Simulation summary

* gas-phase reaction TeMeBr → TeMe + Br: a collision-limit estimate on CCSD(T)//PBE0-D3(BJ) (remark: not checked against measurements; spin-orbit coupling is treated only roughly) upper-limit estimate of log10(k_∞ / s⁻¹) at T = 200 °C -7.3, upper-limit estimate of log10(k_∞ / s⁻¹) at T = 300 °C -3.3, upper-limit estimate of log10(k_∞ / s⁻¹) at T = 400 °C -0.6
* amorphous InGaZnO4 with a low mass density of 5.24 g cm⁻³, In atom (bonded to 5 O; 3.74 Å from the defect) at an O vacancy (charge +2; the missing O was bonded to 2 Ga and 1 Zn; nearest metals Zn at 2.8 Å, Ga at 3.0 Å, Ga at 3.1 Å, Ga at 3.1 Å and Zn at 3.1 Å): r2SCAN (remark: not checked against measurements; a learned potential made the glass; includes a lasting rearrangement of the glass; without the cell's charged background, about 0.2 eV higher per unit of positive charge; with the core hole its sign may differ) initial-state In 1s core-level shift (CLS) from the mean In binding energy in the defect-free film 0.03 eV, initial-state ΔBE(In 1s) vs. the same atom without the defect -0.27 eV